Computed values

gas-phase dissociative ionization e⁻ + Ni(CO)2(py) → Ni(CO)2 + pyridine⁺ + 2 e⁻, py: pyridine | r²SCAN-D4//ωB97X-D3(BJ) (remark: not checked against measurements) | minimum energy thermochemically required for the reaction at 0 K 10.13 eV
tetragonal (P42/nmc) ZrO2 with Gd on 6.25% of the cation sites and compensating vacancies on 1.56% of the O sites, clamped to the polar phase's (111) plane at -2% biaxial strain, in its own lowest orientation, one quasi-random Zr30Gd2O63 cell | r2SCAN (remark: not checked against measurements; 4f levels left out) | calculated E_g (counting any defect levels) 4.58 eV
silicon (Si), H interstitial next to an O interstitial, charge 0, spin 1/2, about Cs symmetry, nucleus: Si with 1 H at 1.72 Å and 3 Si at 2.32 Å, with the most spin | DD-PBE0 on HSE06 geometries (remark: this charge is never the stable one; probably depends on the cell's size) | local spin population from Voronoi analysis 0.176 electrons
amorphous Al2O3 with 7.2 OH per 100 Å² of surface, reaction O-H* + MoO2Cl2 → O-MoO2Cl* + HCl at a full inhibitor layer of isopropanol (bound by iPrOH + OH* → C3H7O* + H2O; 3.6 per nm²), less one molecule per cell,, in-plane cell area 1.11 nm², pressure of the gas 10 Pa | transition-state theory on HSE06-D3(BJ)//r²SCAN+rVV10 (remark: not checked against measurements; one patch of a glass that a learned potential made; the slab has a lower form; with estimated vibrations) | log₁₀ of the net reaction rate per surface site (s⁻¹) at 250 °C, side reactions ignored 1.7 | log₁₀ of the net reaction rate per surface site (s⁻¹) at 400 °C, side reactions ignored 1.1 | log₁₀ of the net reaction rate per surface site (s⁻¹) at 550 °C, side reactions ignored 0.8
gallium nitride (GaN), Zn interstitial, +2 charge state, 1 × 10²⁰ defects per cm³, excluding scattering by free carriers, isotropic average | PBEsol (partly with r²SCAN force constants) + T-matrix and Boltzmann transport (remark: the same calculation in r2SCAN missed its lab check on dopants that give free carriers; the defect's scattering is probably a little low) | relative lowering of the 300 K lattice thermal conductivity 58 % | additional thermal resistivity at room temperature 6.2 m K/kW
4H-silicon carbide, Cl-on-C substitution next to a H interstitial, 4H polytype, charge -1, spin 1/2, on the hexagonal site of C, about C1 symmetry, nucleus: Cl with 3 Si at 2.15 to 2.47 Å, part of the defect, 2.47 Å from the atom with the most spin | r²SCAN on HSE06 geometries | ³⁵Cl quadrupole coupling constant -18.4 MHz | local spin population from Voronoi analysis 0.019 electrons
dried a-SiO2 substrate with strained Si exposed at the surface and free OH at 1.4 groups/nm², reaction O-H* + PCl3 → O-PCl2* + HCl, in-plane cell area 1.45 nm², pressure of the gas 10 Pa | transition-state theory on optB88-vdW//r²SCAN+rVV10 (remark: r2SCAN+rVV10 missed its lab check on sticking probabilities; one patch of a glass that a learned potential made; the slab has a lower form; with estimated vibrations) | log₁₀ of the net reaction rate per surface site (s⁻¹) at 150 °C, side reactions ignored -7.8 | log₁₀ of the net reaction rate per surface site (s⁻¹) at 250 °C, side reactions ignored -6.4 | log₁₀ of the net reaction rate per surface site (s⁻¹) at 350 °C, side reactions ignored -5.5 | log₁₀ of the net reaction rate per surface site (s⁻¹) at 450 °C, side reactions ignored -4.7
amorphous oxide with a metal composition of In:Ga:Zn = 2:1:3, In atom (bonded to 6 O at 2.14 to 2.32 Å), pristine, quenched model 1 | r2SCAN (remark: such values missed their lab check, which had only other elements; a learned potential made the glass) | nuclear quadrupole interaction constant C_Q(¹¹⁵In) -158 MHz | EFG tensor asymmetry 0.30
reaction Cl2 + Ga(OH)2(AsH2)(H2O) → AsH2Cl + GaCl(OH)2(H2O) in aqueous solution, 1 M in pure H2O, no dissociation, no explicit solvent waters | ωB97M-V/SMD//B3LYP-D4 (remark: checked against only a few measurements) | Gibbs free energy change for the reaction at 25 °C -279.2 kJ/mol | reaction energy (electronic, no ZPE or thermal corrections) -280.5 kJ/mol
titanium monosilicide (TiSi) (Pnma, No. 62), F at a vacancy trap on the Ti sublattice, F with 3 Ti and 3 Si neighbors | r2SCAN (remark: rough, from a coarse k-mesh) | relaxation volume ΔV_rel 4.2 Å³
a-Si3N4 with an areal density of 4.3 per nm² for NH2 and 4.3 per nm² for NH, reaction Mo(CO)6 → Mo(CO)5* + CO at a full inhibitor layer of butanoic acid (bound by nPrCOOH + NH2* → C4H7O2* + NH3; 4.3 per nm²), less one molecule per cell,, 1.16 nm² periodic slab model | rev-vdW-DF2//r²SCAN+rVV10 (remark: not checked against measurements; its edge-sharing tetrahedra may be unusually reactive; one patch of a glass that a learned potential made; the slab has a lower form) | energy change of reaction from isolated reactants to adsorbed products 1.15 eV
reaction H2* + I* → HI* + H* on Si-terminated hexagonal MoSi2(10-11) | harmonic transition-state theory on optB88-vdW//rev-vdW-DF2 (remark: the same calculation in rev-vdW-DF2 missed its lab check on barriers; DFT didn't follow the whole path) | log10 k_b (s⁻¹ per site, unit coverages) at 300 °C 9.4
Si22C22O33H66 supercell representing low-k OSG (SiCOH) with one terminal methyl per Si, one Ne atom, deepest energy well in a single cell, centered 2.54 Å from the closest atom of the undisturbed matrix, with a closest contact of 2.61 Å between Ne and H | rev-vdW-DF2 on r²SCAN+rVV10 geometries (remark: not checked against measurements; the glass is a bond-switching model) | ΔE_sol (free gas → dissolved state, negative if exothermic) -0.08 eV
amorphous oxide with a metal composition of In:Ga:Zn = 1:1:4, Zn atom (bonded to 4 O; 3.59 Å from the defect) at an O vacancy holding two H (charge 0; as two H on metals; the missing O was bonded to 4 Zn; nearest metals Zn at 1.9 Å, Zn at 2.0 Å, Zn at 2.1 Å, Zn at 2.1 Å and Zn at 3.7 Å) | LAK on r²SCAN geometries (remark: such values missed their lab check; a learned potential made the glass; includes a lasting rearrangement of the glass) | ⁶⁷Zn quadrupolar coupling constant C_Q 16.7 MHz
gas-phase dissociative electron attachment e⁻ + Cu(acac)(PF3) → Cu(PF3)⁻ + acac, acac: acetylacetonato | r²SCAN-D4//ωB97X-D3(BJ) (remark: not checked against measurements) | minimum energy thermochemically required for the reaction at 0 K 3.22 eV
chlorine ad-atom on a single freestanding sheet of 2H-phase MoSe2 | HSE06 (remark: such values missed their lab check) | (+/0) donor level above the valence band 0.20 eV | (+/0) donor level below the conduction band 1.78 eV | ε(+1/0) vs. vacuum -5.53 eV | (0/-) acceptor level above the valence band 0.95 eV | (0/-) acceptor level below the conduction band 1.03 eV | ε(0/-1) vs. vacuum -4.78 eV